When the reaction O-H* + Mo(PhEt)2 → O-Mo(PhEt)(PhEt·H)* (Mo(PhEt)2 = bis(ethylbenzene)molybdenum) at a full inhibitor layer of butylphosphonic acid (bound by BuPO3H2 + OH* → PC4H10O3* + H2O; 5.4 per nm²), less one molecule per cell, on amorphous Al2O3 with 7.2 OH per nm² (1.11 nm² cell, gas at 10 Pa) is calculated with transition-state theory on optB88-vdW//r2SCAN+rVV10 (remark: not checked against measurements; crowded by its periodic images; from a constrained structure, not a true saddle; one patch of a glass that a learned potential made; the reference layer relaxed to a lower form; the slab has a lower form; with estimated vibrations), the log10 k_fwd (k_fwd in s⁻¹, adsorbed reactant) at 250 °C is -71.8. When the reaction tBuCOOH → C5H10O2(CH3)* (in which the surface's Si-C bond parts, with what it took from the surface in brackets; tBuCOOH = pivalic acid) on methyl-terminated amorphous SiO2 with residual OH (2.8 Si-CH3 and 1.4 OH per nm²), a model of SiOCH (1.45 nm² periodic slab, gas held at 10 Pa) is calculated with transition-state theory on rev-vdW-DF2//r2SCAN+rVV10 (remark: this method missed its lab check on sticking probabilities; one patch of a glass that a learned potential made; the slab may have a lower form; with estimated vibrations), the log10 k_fwd (k_fwd in s⁻¹, adsorbed reactant) at 250 °C is -19.2. When the reaction tBuCOOH → O2CtBu* + H* (by O-H scission; tBuCOOH = pivalic acid) on amorphous HfO2 with 6.7 OH per 100 Å² of surface (1.19 nm² periodic slab, gas held at 10 Pa) is calculated with transition-state theory on HSE06-D3(BJ)//r2SCAN+rVV10 (remark: r2SCAN+rVV10 missed its lab check on sticking probabilities; a lower path may exist; an unconfirmed saddle; one patch of a glass that a learned potential made; other bonds change too; with estimated vibrations), the log10 k_fwd (k_fwd in s⁻¹, adsorbed reactant) at 250 °C is 11.3. When the reaction MoOCl4 → MoOCl3* + Cl* at a full inhibitor layer of ethanol (bound by EtOH → C2H5O* + ½ H2; 6.7 per nm²) on clean tungsten (110) surface (1.48 nm² periodic slab, gas held at 10 Pa) is calculated with transition-state theory on optB88-vdW//r2SCAN+rVV10 (remark: not checked against measurements; each molecule is taken to wait as the bound ion; from a constrained structure, not a true saddle; the adsorbed precursor is ionized, so this holds only at about one per cell; the top may be a constrained point on the way into the layer; with estimated vibrations), the log10 k_fwd (k_fwd in s⁻¹, adsorbed reactant) at 400 °C is -3.3. We ran transition-state theory on optB88-vdW//r2SCAN+rVV10 on the reaction Ru(C6H6)(chd) → Ru(chd)* + C6H6* (Ru(C6H6)(chd) = (benzene)(1,3-cyclohexadiene)ruthenium) at a full inhibitor layer of acetylacetone (enol) (bound by Hacac → C5H7O2* + ½ H2; 3.4 per nm²) on pristine TiN(100) (1.78 nm² periodic slab, gas held at 10 Pa) (remark: not checked against measurements; a structure isn't fully relaxed; a surface atom is drawn up, over an unknown barrier; from a constrained structure, not a true saddle; its electronic state is in doubt; with estimated vibrations) and found that its log10 k_fwd (k_fwd in s⁻¹, adsorbed reactant) at 250 °C is -44.8. When the reaction N-[C4H8O]* + Hf(MeCp)2Me(OMe) → N-Hf(MeCp)2(OMe)* + [C4H8O]Me* (Hf(MeCp)2Me(OMe) = methoxo(methyl)bis(methylcyclopentadienyl)hafnium) at a full inhibitor layer of butanal (bound by butanal → C4H8O*; 0.9 per nm²) on amorphous Si3N4 with 4.3 NH2 and 4.3 NH per 100 Å² of surface (1.16 nm² periodic slab, gas held at 10 Pa) is calculated with transition-state theory on rev-vdW-DF2//r2SCAN+rVV10 (remark: not checked against measurements; a structure isn't fully relaxed; from a constrained structure, not a true saddle; its edge-sharing tetrahedra may be unusually reactive; one patch of a glass that a learned potential made; the slab has a lower form; with estimated vibrations), the log10 k_fwd (k_fwd in s⁻¹, adsorbed reactant) at 250 °C is -31.0. We ran transition-state theory on rev-vdW-DF2//r2SCAN+rVV10 on the reaction HfI4 → HfI3* + I* at a full inhibitor layer of (dimethylamino)trimethylsilane (bound by SiMe3(NMe2) → SiC5H14N* + ½ H2; 1.9 per nm²) on bare Ru(0001) (1.57 nm² cell, gas at 10 Pa) (remark: not checked against measurements; from a constrained structure, not a true saddle; the inhibitors move aside, over an unknown barrier; the top may be a constrained point on the way into the layer; with estimated vibrations) and found that its log10 k_fwd (k_fwd in s⁻¹, adsorbed reactant) at 250 °C is 12.6 and its log10 of the reaction probability per surface collision at 250 °C is -2.6.